Computed values

HSE06 on r2SCAN geometries gives a Ga atom (bonded to 4 O at 1.85 to 1.88 Å) in amorphous oxide of In and Ga in the atomic ratio 1:5 (defect-free quenched configuration #3) (remark: such values missed their lab check; a learned potential made the glass) a quadrupole interaction constant C_Q of the ⁷¹Ga nucleus of -10.9 MHz.
LAK on r2SCAN geometries predicts that a Ga atom (bonded to 5 O; 3.44 Å from the defect) at an O vacancy (charge 0; the missing O was bonded to 3 Ga; nearest metals Ga at 1.5 Å, Ga at 1.5 Å, Ga at 2.0 Å, Ga at 3.2 Å and Zn at 3.3 Å) in amorphous oxide of Ga and Zn in the atomic ratio 5:1 (remark: such values missed their lab check; a learned potential made the glass) has a quadrupole interaction constant C_Q of the ⁷¹Ga nucleus of 26.1 MHz.